Computed values

Crystal & Symmetry & Case & experiment & Theory & Result \\
\hline
niobium telluride NbTe$_2$ & P-6m2 & 2D sheet, 3 monolayers & bulk NbTe2 (C2/m): band gap = 0 eV (a metal, no gap) & HSE06+D3(BJ) & theoretical band-gap energy 0.00 eV \\
MgCu$_2$SiS$_4$ (100) surface & I-42m & 13.4 Å thick layer & - & HSE06 hybrid DFT & valence band maximum below the vacuum level 6.52 eV \\